DFT results

Within r²SCAN+rVV10, monoclinic Br6 Na5 Tl1 in C2/m is found to have a theoretical energy band gap of 4.23 eV.
tetragonal Ag3 Cl4 Na1 in I-42m was studied in HSE06, where its theoretical energy band gap equals 2.79 eV.
rhombohedral Au2 In2 Pd1 in R-3m was studied in HSE06, where its theoretical energy band gap equals 0.00 eV.
rhombohedral Cd1 Cl1 F1 in R-3m was studied in r²SCAN+rVV10, where its theoretical energy band gap equals 3.62 eV.
Within HSE06, monoclinic C10H16Cl2Si2 in P21/c is found to have a theoretical energy band gap of 5.30 eV.
MgGa in Pmma was studied in r2SCAN, where its theoretical energy band gap equals 0.00 eV.
trigonal Cl6 Ga1 Na1 Rb2 in P-3m1 was studied in HSE06, where its theoretical energy band gap equals 4.73 eV.
rhombohedral Ni2 Pt1 Si4 in R-3m was studied in r2SCAN, where its theoretical energy band gap equals 0.00 eV.